Formula	System	Theory	Remark	Result
amorphous mixed oxide of indium, gallium and zinc in the atomic proportions 1:2:1	O atom (bonded to 3 Ga; 2.21 Å from the defect) at interstitial H (charge -1; as a hydroxyl; nearest metals In at 2.7 Å, In at 2.9 Å, Ga at 3.1 Å, Ga at 3.2 Å and In at 3.2 Å)	HSE06 on r2SCAN geometries	such values missed their lab check; a learned potential made the glass; metals trap two of the electrons, and in HSE06 such forms are almost never as stable as charge +1; includes a lasting rearrangement of the glass	¹⁷O C_Q 5.06 MHz
a-GaZnO (Ga:Zn = 1:5)	O atom (bonded to 3 Zn; 3.39 Å from the defect) at interstitial H (charge +1; as a hydroxyl; nearest metals Zn at 2.3 Å, Zn at 2.3 Å, Zn at 2.4 Å, Zn at 2.6 Å and Zn at 2.9 Å)	r2SCAN	such values missed their lab check; a learned potential made the glass	¹⁷O C_Q 2.95 MHz; quadrupolar asymmetry parameter ηQ 0.56